{"formula": "Al6Cu6Ti", "sg": "C2/m, No. 12", "xc": "DFT (PBEsol)", "density of states within about 0.4 eV of the Fermi level [states/eV per atom]": 0.327}
{"formula": "Ni2VSi3", "sg": "P-4m2, No. 115", "case": "niobium substitutional on vanadium, on 1 of 4 sublattice sites", "xc": "r²SCAN+SOC", "remark": "doubtful: it includes the strain energy of another functional's geometry", "substitution energy [eV]": 0.1}